First-principles data

Compound  Space group  Theory  Result
1T-VSeS  P3m1, #156  r²SCAN+rVV10  density 4.70 g/cm³; energy above competing phases 38 meV/atom; cohesive energy 4.52 eV/atom
Rb₂NiPdF₆  Fm3̄m, #225  r²SCAN+U  density 5.10 g/cm³; energy above competing phases 2 meV/atom
TlU₂O₆  Fm3̄m, #225  DFT-r2SCAN  density 8.44 g/cm³; cohesive energy 6.30 eV/atom
K2IBr  Fm-3m  r²SCAN+rVV10  density 3.44 g/cm³; energy above competing phases 54 meV/atom; cohesive energy 2.98 eV/atom